| Crystal | Space group | Case | Theory | Remark | Core-level N 1s binding-energy shift (relative to the same site in the perfect crystal) [eV] | Core-level N 1s binding-energy shift (relative to the mean over N's sites in the perfect crystal) [eV] |
|---|---|---|---|---|---|---|
| beta-Si3N4 | P63/m | Bi on Si's site, charge -1, atom: N with 2 Si at 1.62 Å, 1.8 Å from the defect | PBEsol ΔSCF on r²SCAN geometries | such values missed their lab check | -2.95 | -3.23 |